Simulation summary

1. In4Ag4Mg5 in I4/m, #87: DFT (r2SCAN) plasma frequency ω_p 6.02 eV, v_F,rms 9.73 ×10⁵ m/s, figure of merit ρ_0λ 13.9 ×10⁻¹⁶ Ω m², smallest intraband plasma frequency 5.57 eV, largest intraband plasma frequency 6.84 eV, resistivity scaling figure of merit ρλ for the best axis 11.3 ×10⁻¹⁶ Ω m²
2. C2H6KO6P in P21/c: r²SCAN+rVV10 average atomic basin volume of potassium from Bader analysis 19.0 Å^3, average atomic basin volume of hydrogen from Bader analysis 3.1 Å^3, average atomic basin volume of carbon from Bader analysis 7.8 Å^3, average atomic basin volume of phosphorus from Bader analysis 3.5 Å^3, average atomic basin volume of oxygen from Bader analysis 17.6 Å^3
3. ZnMoHf2 in P4/mmm, #123: DFT (r2SCAN) abs(C_Q) for Mo 4.38 MHz, highest ν_NQR(Mo) 1.31 MHz, electric field gradient V_zz at Zn -0.07 ×10²¹ V/m², (V_xx − V_yy)/V_zz at the Zn site 0.00, abs(C_Q) for Zn 0.219 MHz, highest ν_NQR(Zn) 0.066 MHz
4. Ni8Si2As in Immm, #71: DFT (r2SCAN) V/N 11.1 Å^3/atom
5. CoMnAs2 in P-3m1, #164: DFT (r2SCAN) V/N 15.4 Å^3/atom
6. RbMnScSe3 in Cmcm: r²SCAN+rVV10 V/N 26.4 Å^3/atom
7. TlB3O5 in P212121: DFT (r2SCAN) d_NN(B–O) 1.35 angstrom, d_NN(Tl–O) 2.67 angstrom
8. SnGa3Rh4Sr2 in P-4m2, #115: DFT (r2SCAN) K_0 102 GPa